DFT results

Compound	Symmetry	Method	Bulk modulus [GPa]
hexagonal CsHf3Sn2Bi3	P6/mmm	r2SCAN+rVV10	40
tetragonal AgBe2AlS4	I-4	DFT (r2SCAN)	85
orthorhombic PdInSb	Aem2	DFT (r2SCAN)	91
cubic Mg9PtAu6	Pm-3m	DFT (r2SCAN)	86
trigonal Mo3CH3	P3m1	DFT (r2SCAN)	272
rhombohedral ordered Sc0.5Al0.5N	R-3m	DFT (r2SCAN)	238
cubic Zn2Si3O8	P4332	DFT (r2SCAN)	198
rhombohedral RbBaZrNbO6	R-3m	DFT (r2SCAN)	173
triclinic KTl3MnV2TeO12	P1	DFT (r2SCAN)	45
K2Co3Ga13	Pmma	DFT (PBEsol)	50
cubic RbBaScMoO6	F-43m	DFT (r2SCAN)	154
orthorhombic Ca2NiAu	Amm2	DFT (r2SCAN)	50
orthorhombic ordered Mg0.25Zn0.75O	Pmn21	r2SCAN+rVV10	146
orthorhombic CsHfVO5	Pna21	DFT (r2SCAN)	68
orthorhombic CaRh2B2	Fddd	DFT (r2SCAN)	162
tetragonal PtZn3	I4/mmm	DFT (r2SCAN)	151
Nb3Ir5	Amm2	DFT (r2SCAN)	293
monoclinic Cs6InAs3	P21/m	r2SCAN+rVV10	18
Pt2In2O7	Fd-3m	r2SCAN+U	222
SbS	P21/c	r2SCAN+rVV10	13
cubic Co3CuAl4	Im-3m	DFT (r2SCAN)	160
Zr8Co7Bi8	Pm	DFT (r2SCAN)	122
monoclinic Ce7Y2Pt2Pa2O24	Cm	DFT (r2SCAN)	185
cubic Y2Ir6Si	Fm-3m	DFT (r2SCAN)	215